Computed values

We ran DFT (r2SCAN) on Mg1 O6 V2 (C2/m) ((001) in-plane biaxial strain of +1.6%, no out-of-plane cell relaxation) and found that its static refractive index n(0) averaged over directions is 1.953. When Ba1 O3 Sr2 (P-3m1) is calculated with DFT (PBEsol), the static refractive index n(0) averaged over directions is 2.013 and the ne − no is -0.002. When Be1 Ca3 N2 O1 (P4/mmm) is calculated with DFT (PBEsol), the static refractive index n(0) averaged over directions is 2.269. When Al2 Ga3 In1 N6 (P-4m2) is calculated with DFT (PBEsol), the static refractive index n(0) averaged over directions is 2.432. When Al2 Ga1 N4 Sc1 (P2/m) is calculated with DFT (PBEsol), the static refractive index n(0) averaged over directions is 2.720. When ordered Mg0.5Hg0.5O (R-3m) is calculated with DFT (PBEsol), the static refractive index n(0) averaged over directions is 2.324 and the ne − no is 0.318. When Cs1 Li2 Rb1 Se2 (P4mm) is calculated with DFT (PBEsol), the static refractive index n(0) averaged over directions is 2.097 and the ne − no is -0.066. When Al1 Li1 S2 (P-3m1) is calculated with DFT (PBEsol), the static refractive index n(0) averaged over directions is 2.448 and the ne − no is -0.165. Experimentally, BP (zincblende, F-43m) has a refractive index of 3.1 (300 K). When wurtzite BP (P63mc) is calculated with DFT (PBEsol) (remark: doubtful), the static refractive index n(0) averaged over directions is 3.043. We ran DFT (r2SCAN) on CaMgTl2Br3Cl3 (P1) (remark: doubtful) and found that its static refractive index n(0) averaged over directions is 1.895. We ran DFT (PBEsol) on As2 Ca2 K1 Rb1 (P4mm) and found that its static refractive index n(0) averaged over directions is 2.443. When LuAlB2O6 (R-3) is calculated with DFT (PBEsol), the static refractive index n(0) averaged over directions is 1.852 and the ne − no is -0.085. We ran DFT (PBEsol) on Ba1 Mo1 O4 (Cmcm) and found that its static refractive index n(0) averaged over directions is 1.790. We ran DFT (PBEsol) on Lu1 Nb1 O8 Si2 (I-4m2) and found that its static refractive index n(0) averaged over directions is 2.131 and its ne − no is 0.083. We ran DFT (PBEsol) on MgAl2GeN4 (I-42m) and found that its static refractive index n(0) averaged over directions is 2.205 and its ne − no is 0.051. We ran DFT (PBEsol) on Cl1 Na1 Se1 Sr1 (R3m) and found that its static refractive index n(0) averaged over directions is 1.952 and its ne − no is -0.111.